{"formula": "RuAl (CsCl-type) Σ7(321)[-111] STGB with S substituted for Ru", "case": "1.0 solute atoms per nm²", "xc": "RPBE", "remark": "not checked against measurements", "segregation energy from the same sort of site in bulk RuAl (negative if bound) (most stable site) [eV]": -1.40}